Computed values

## tetragonal Al₂PAs [I4̄2d]
HSE06 results
ρ: 3.071 g/cm^3
average nearest-neighbor distance: 2.394 Å
lattice constant a: 5.572 Å
cell length c: 11.14 Å
average nearest-neighbor distance around As (CN = 4): 2.450 Å

## orthorhombic BaZnOS [Cmc2₁]
PBEsol results
ρ: 4.962 g/cm^3
average nearest-neighbor distance: 2.179 Å
mean nearest-neighbour (NN) separation for zinc: 1.887 Å

## cubic Mo₁₂SnPb₃ [Fm3̄]
r2SCAN results
ρ: 11.55 g/cm^3
average nearest-neighbor distance: 2.631 Å
lattice constant a: 10.29 Å
average nearest-neighbor distance around Sn (CN = 12): 2.851 Å
average nearest-neighbor distance around Pb (CN = 12): 2.883 Å

## cubic BaSrTaNbO₆ [F4̄3m]
r2SCAN results
ρ: 7.321 g/cm^3
average nearest-neighbor distance: 2.195 Å
lattice constant a: 8.142 Å
average nearest-neighbor distance around Ba (CN = 12): 2.879 Å
average nearest-neighbor distance around Sr (CN = 12): 2.879 Å

## monoclinic Au₂CuAgS₈ [P2]
HSE06 results
ρ: 5.606 g/cm^3
average nearest-neighbor distance: 2.166 Å
lattice constant a: 7.818 Å
unit cell dimension b: 4.356 Å
cell length c: 7.868 Å
cell angle beta (conventional cell): 114.7 degrees

## PtCo2NiIrAl5 [Cm]
PBEsol results
ρ: 9.298 g/cm^3
average nearest-neighbor distance: 2.477 Å
lattice constant a: 17.05 Å
unit cell dimension b: 4.142 Å
cell length c: 7.128 Å
cell angle beta (conventional cell): 97.48 degrees

## Ag3Pd5 [Imm2]
r2SCAN results
ρ: 11.29 g/cm^3
average nearest-neighbor distance: 2.784 Å
lattice constant a: 2.785 Å
unit cell dimension b: 18.47 Å
cell length c: 4.897 Å
average nearest-neighbor distance around Ag (CN = 12): 2.818 Å

## orthorhombic MgSc₅Ni₆ [Immm]
r2SCAN results
ρ: 5.434 g/cm^3
average nearest-neighbor distance: 2.680 Å
lattice constant a: 4.430 Å
unit cell dimension b: 6.252 Å
cell length c: 13.27 Å
average nearest-neighbor distance around Ni (CN = 14): 2.890 Å